| Formula | Symmetry | Functional | Calculated band gap [eV] |
|---|---|---|---|
| Ba2TiTaO6 | P4/mmm | DFT-HSE06 | 0.00 |
| HfPtS2Se2 | Pm | HSE06@PBE | 0.86 |